{"compound": "tetragonal RhNi₃Cs₂As₄", "space_group": "P4̄m2", "method": "DFT-PBE", "density [g/cm³]": 5.88, "energy above competing phases [meV/atom]": 22, "cohesive energy [eV/atom]": 3.76, "states at Fermi level [per eV per atom]": 0.60}
{"compound": "tetragonal AlMo₂B₂", "space_group": "P4/mbm", "method": "DFT-PBEsol", "volume [Å³ per atom]": 11}